Calculated properties

According to HSE06, Mg₅HgS₄Se₂ in P3m1 (-4.5% biaxial strain in the (11-20) plane, other dimensions held) has a mean nearest-neighbour distance of 2.407 angstrom, a shortest Hg–neighbor distance in the first coordination shell of 2.479 angstrom and a largest Hg–ligand distance in the first coordination shell of 2.604 angstrom.

According to SCAN+rVV10, TiAuTl2 in P4/mmm has a V/N of 19.8 Å^3/atom.